According to r²SCAN, a Zn atom (bonded to 4 O; 3.61 Å from the defect) at interstitial H (charge +1; as a hydroxyl; nearest metals Zn at 2.4 Å, Zn at 2.4 Å, Zn at 2.6 Å, In at 2.6 Å and In at 2.9 Å) in non-crystalline In-Zn oxide of metal composition In:Zn = 1:3 (remark: such values missed their lab check; a learned potential made the glass) has a ⁶⁷Zn quadrupole coupling constant (C_Q) of 23.3 MHz and a η (EFG) of 0.29.